Simulation summary

| Formula | Symmetry | System | Method | Electron affinity [eV] |
|---|---|---|---|---|
| O5 Ta1 V1(100) surface | Pmn2₁, No. 31 | 9.4 Å film | revPBE | 4.6 |